BLYP predicts that NiLiOS in No. 156 has a calculated band gap of 0.00 eV.
r2SCAN+rVV10 predicts that a neutral titanium-site vacancy (site 1 of 2) in Ti<sub>2</sub>La<sub>2</sub>SiO<sub>9</sub> in No. 12 (28-atom cell) has a net spin moment of the cell of 4.001 μB and a largest spin moment on one atom of 0.618 μB.
PBE+D3(BJ) gives an aluminum-for-tin substitution in SnTi<sub>2</sub>ZrTe<sub>8</sub> in No. 10 (1 in 4) a lattice constant a of 6.382 Å, a lattice constant b of 7.761 Å, a lattice constant c of 6.734 Å, a mean distance from the doped site to its 6 nearest neighbours of 2.786 Å and a change in volume per atom of -1.014 %.
SCAN predicts that an arsenic-for-silicon substitution (site 2 of 3) in ordered Ge<sub>0.7</sub>Si<sub>0.3</sub> in No. 8 (1 in 9) has a calculated widest gap near the Fermi level of 0.245 eV and a calculated gap between filled and empty levels of 0.000 eV.
PBE+D3(BJ) gives ordered W<sub>0.75</sub>Mo<sub>0.25</sub>Te<sub>2</sub> in No. 6 a lattice constant a of 6.275 Å, a lattice constant b of 3.480 Å, a lattice constant c of 13.40 Å and a β of the conventional cell of 90.29 °.
optB86b-vdW gives Ru4GeP in P4mm a density of states within about 0.4 eV of the Fermi level of 0.973 states/eV per atom.
MACE-MPA-0+D3(BJ) (machine-learned potential) predicts that CaMgSi in F-43m has a bulk modulus of 57 GPa.
LDA predicts that a sheet of In<sub>2</sub>Te<sub>5</sub> in No. 36 (2 layers) has an ionization energy of 5.07 eV.
GGA-PBE predicts that GaAl2PAs2 in Imm2 has a lattice constant a of 4.003 Å, a lattice constant b of 12.00 Å and a lattice constant c of 5.657 Å.
r²SCAN gives InPb in I-4m2 a density of states within about 0.4 eV of the Fermi level of 0.534 states/eV per atom.
PBE+D4 predicts that a sheet of SiP has an electron affinity of 3.89 eV.
GGA-PBEsol predicts that ordered Hf<sub>0.5</sub>Ti<sub>0.5</sub>N in No. 123 has a lattice constant a of 3.096 Å, a lattice constant c of 4.361 Å, a density of 10.11 g/cm³, a mean distance to the nearest neighbour of 2.181 Å and a shortest distance between two atoms of 2.181 Å.
GGA-PBE gives Si4Sn3Ge in Fmm2 a volume of 26.2 Å³/atom.
HSE predicts that B<sub>2</sub>Al<sub>2</sub>AsPSb<sub>2</sub> in No. 160 (remark: doubtful: it includes the strain energy of another functional's geometry) has an energy of mixing from BAlAsSb and BAlPSb in the R3m structure of 2.597 meV/atom.
GGA-PBEsol predicts that ordered GeS<sub>0.25</sub>Te<sub>0.75</sub> in No. 6 has a calculated widest gap near the Fermi level of 0.265 eV and a calculated gap between filled and empty levels of 0.265 eV.
GGA-PBEsol predicts that the (100) surface of D022 TaAl3 in I4/mmm (3.8 Å film) has a mean distance to the nearest neighbour of 2.663 Å, a distance between the film's outermost nuclei of 1.891 Å and a shortest distance between two atoms of 2.634 Å.
SevenNet-0 (machine-learned potential) predicts that the (0 1 0) ordered Hf<sub>0.5</sub>Zr<sub>0.5</sub>O<sub>2</sub> surface in No. 7 (5.0 Å film) has a surface energy of 1.29 J/m2.
GGA-PBEsol gives a neutral P-on-As antisite in In4P3As in Amm2 (32-atom cell, from the pure elements) a defect formation energy of -0.06 eV.
GGA-PBEsol gives the (1 0 0) VTiO<sub>4</sub> surface in No. 65 (9.7 Å film) a work function of 5.93 eV.
GGA-PBE predicts that LaSbTe in No. 129 (remark: doubtful) has a density of states within about 0.2 eV of the Fermi level of 0.210 states/eV per atom.
GGA-PBE gives SrNi2As2 in I4/mmm a density of states within about 0.2 eV of the Fermi level of 0.638 states/eV per atom.
GGA-PBEsol predicts that the (11-20) PtSeTe surface in No. 156 (3.9 Å film) has a mean distance to the nearest neighbour of 2.503 Å, a distance between the film's outermost nuclei of 2.681 Å and a shortest distance between two atoms of 2.501 Å.
GGA-PBE gives ordered Ta<sub>0.75</sub>Nb<sub>0.25</sub>NO in No. 8 a shear modulus (Hill average) of 71.38 GPa, a Young's modulus (Hill average) of 192.9 GPa and a Poisson's ratio (Hill average) of 0.351.
GGA-PBEsol gives a gallium-for-zinc substitution in LN-type TiZnO<sub>3</sub> (1 in 8) a lattice constant a of 5.071 Å, a lattice constant c of 13.74 Å, a mean distance from the doped site to its 6 nearest neighbours of 2.010 Å and a change in volume per atom of -0.222 %.